Simulation summary

When Ga substituting for Hg (site 3 of 3) in Hg3Zn3SeTe5 (Pm) (1 in 6) is calculated with HSE06 (remark: doubtful: it includes the strain energy of another functional's geometry), the substitution energy is 0.61 eV.
We ran r2SCAN+SOC on Ti on the vanadium site in hafnium niobium vanadium carbide Hf₂Nb₂VC₅ (No. 160) (1 in 4) (remark: doubtful: it includes the strain energy of another functional's geometry) and found that its substitution energy is -1.20 eV.